Simulation summary

[r2SCAN+D3(BJ)] Mo2S7SeV2 [#1], P_S defect (site 1 of 7), substitution level 1/14: density of states N(E) averaged over approximately EF ± 0.4 eV = 0.427 states/eV per atom
[r2SCAN meta-GGA] SrFe2Se4 [I4/m]: density of states N(E) averaged over approximately EF ± 0.4 eV = 0.487 states/eV per atom, spin polarization near the Fermi level = 56.75 %, maximum local spin moment = 2.839 Bohr magnetons
[r2SCAN meta-GGA] NbO-type molybdenum mononitride, F_N defect, substitution level 1/12: density of states N(E) averaged over approximately EF ± 0.4 eV = 0.387 states/eV per atom
[DFT (PBEsol)] Ni9Sb2Si [#123], neutral Vac_Sb defect, supercell of 48 atoms: density of states N(E) averaged over approximately EF ± 0.4 eV = 0.724 states/eV per atom
[OFR2] Ca4Pd3Rh [#123], neutral Pd_Rh defect, supercell of 32 atoms: density of states N(E) averaged over approximately EF ± 0.4 eV = 0.393 states/eV per atom
[optPBE-vdW] C2MgZr3 [#194], neutral Zr_i defect, supercell of 36 atoms: density of states N(E) averaged over approximately EF ± 0.4 eV = 0.502 states/eV per atom
[HSE06 hybrid DFT] In3Se4 [#166]: density of states N(E) averaged over approximately EF ± 0.4 eV = 0.174 states/eV per atom
[DFT (PBEsol)] Cu9Mg2Y [#166], Au_Cu defect (site 1 of 3), 3.7% Au doping: density of states N(E) averaged over approximately EF ± 0.4 eV = 0.428 states/eV per atom